We ran ωB97M-V//ωB97X-D3(BJ) on gaseous FeOBr (name: bromooxoiron) and found that its contribution of iron 3d atomic orbitals to the molecular orbital holding the excess electron in the relaxed anion is 100 % and its root-mean-square radius of the excess electron's orbital at the optimized anion geometry is 0.8 Å.